Calculated properties

With r2SCAN + Kubo-Greenwood on PBEsol geometries, we obtain for randomly placed Ge atoms on Ru sites in Ru (P6₃/mmc) (mean over directions with stationary atoms, 6.2 defects for every 100 sites of the host lattice) a ρ_res of 50.4 uOhm cm and a ρ_res/c (c = defect concentration) of 8.1 μΩ cm per % of sites.
Calculations on a vanadium-on-Zr substitution in monoclinic ZrO₂ (charge -2, spin 3/2, about C1 symmetry, nucleus: O with 3 Zr at 2.08 to 2.15 Å, 2.71 Å from the atom with the most spin) with r2SCAN on HSE06 geometries (remark: in a test radical the isotropic part was over 25% off the all-electron value) yield an isotropic hyperfine parameter a for ¹⁷O of -7.66 MHz and a ¹⁷O dipolar hyperfine coupling T (A∥ = a_iso + 2T) of -1.03 MHz.
With rev-vdW-DF2, we obtain for the dissociation of adsorbed HCOOH to adsorbed COOH and H on Rh(211) with 1.7 preadsorbed acetylacetonate ligands per nm² (1.78 nm² cell, acac: acetylacetonate) (remark: this method missed its lab check on clean surfaces' barriers; no saddle, as the path falls straight to the products) an Ea along the proposed path (from the adsorbed reactant) of 0.18 eV and a highest energy on the proposed pathway, referenced to products adsorbed on separate slabs of 1.12 eV.
Calculations on the band of the O-H stretch of hydrogen-bonded OH bonded to Si (one mode per cell) at the reacting site after the step O-Mo(NMe2)3* → O-MoH(NMe2)2* + MeN=CH2 (earlier: Mo(NMe2)4 binds at O-H and loses NMe2 as HNMe2) on α-cristobalite SiO2(101) with 4.9 single silanols per nm² (1.6 nm² cell) with rev-vdW-DF2 (remark: such values missed their lab check in r2SCAN+rVV10; the product may have lower forms) yield a harmonic frequency of 3316 cm^-1.
Calculations on the recoil ejection of O from the surface of adsorbate-free amorphous HfO₂ (T = 0 K, cell area A = 1.19 nm², outward recoil ⊥ surface, O bound to 4 substrate Hf atoms, height −2.20 Å relative to the topmost atom) with r2SCAN (remark: not checked against measurements; a learned potential made the glass) yield a neutral O removal energy at frozen geometry of 9.44 eV.
With DD-r2SCAN, we obtain for N on O's site next to a vacancy of Ga in beta-Ga2O3 (C2/m) (on the Ga site with 4 O neighbours at a mean 1.84 Å and the O site with 3 Ga neighbours at a mean 1.91 Å, net spin 1 μB at charge +3 and 0 μB at charge +2, in a metastable form at charge +2) (remark: one charge is never the lowest (negative U); the same atoms are lower as another defect; it has rearranged away from the named sites; the host also self-traps holes; such barriers missed their lab check, and real ones can be far lower) a classical hole capture barrier at charge +2 from the configuration coordinate diagram of 0.06 eV and a Marcus hole-capture barrier, q = +2 of 0.03 eV.
With transition-state theory on PBEsol with r2SCAN+rVV10's prefactor, we obtain for one Ni adatom at the triangular-microfaceted B step of the Ag(111) surface (remark: the same calculation in r2SCAN+rVV10 missed its lab check on barriers; only a scale, as the barrier is under 3 kT) a rate constant k(25 °C) per path for terrace hops of 1.3e+11 s⁻¹, a rate constant k(100 °C) per path for terrace hops of 2.2e+11 s⁻¹, a rate constant k(250 °C) per path for terrace hops of 4.2e+11 s⁻¹ and a rate constant k(400 °C) per path for terrace hops of 6e+11 s⁻¹.
Calculations on a freestanding HfO₂ membrane with (111) faces and 6 cation layers, derived from the polar oIII polymorph (Pca2_1) (polar axis c, with 1 × (OH⁻ added on the positive face and H⁺ added on the negative face), doped with 1 Al for Hf and 1 interstitial H per 45 Å² cell, dopants in the outermost cation layer at the polarization's positive face) with one-shot HSE06 on r2SCAN+rVV10 orbitals and geometries (remark: not checked against measurements; sensitive to the arrangement of H; the k-mesh can miss a band edge) yield an IE (positive polar face) of 7.66 eV, an ionisation energy at the polarisation's negative face of 6.95 eV, a depth of the conduction band minimum below the vacuum level of the positive polar face of 1.77 eV, an Eea (negatively polarised face) of 1.07 eV and a calculated VBM–CBM gap (counting any surface states) of 5.9 eV.